Computed values

r2SCAN molecular dynamics run on fluorinated m-HfO2(-111) (18.3 F/nm²), one impact of a neutral 15 eV Ar atom, incident along the normal, aimed at a point 0.1 Å from the middle of the widest gap between the top atoms, on a line that passes 1.73 Å from F 1.0 Å above the top and 1.85 Å from F 0.3 Å above the top, slab at 0 K (remark: the total energy wasn't well conserved; one trajectory, not a mean) finished: greatest recoil energy of any of the slab's O atoms = 0.48 eV, greatest recoil energy of any of the slab's Hf atoms = 3.35 eV, greatest recoil energy of any of the slab's F atoms = 1.15 eV
r2SCAN molecular dynamics run on amorphous SiO2 with a free OH surface concentration of 1.4 × 10¹⁴ cm⁻², one impact of a neutral 25 eV Ar atom, incident along the normal, on a line that passes 1.52 Å from O 3.6 Å below the top and 1.12 Å from O 6.3 Å below the top, slab at 0 K (remark: the total energy wasn't well conserved; one trajectory, not a mean; a learned potential made the glass) finished: greatest recoil energy of any of the slab's O atoms = 3.47 eV, greatest recoil energy of any of the slab's Si atoms = 1.89 eV, greatest recoil energy of any of the slab's H atoms = 0.21 eV